{"compound": "VCo", "space_group": "Pm-3m", "method": "r²SCAN", "elastic modulus [GPa]": 272}
{"compound": "copper metavanadate", "space_group": "P-1, #2", "method": "r2SCAN+U", "elastic modulus [GPa]": 74}
{"compound": "scandium hafnium germanide (Sc2Hf3Ge4)", "space_group": "P2_1/c, #14", "method": "r²SCAN", "elastic modulus [GPa]": 171}
{"compound": "Ba2ZnS3", "space_group": "Pnma", "method": "r²SCAN", "elastic modulus [GPa]": 67}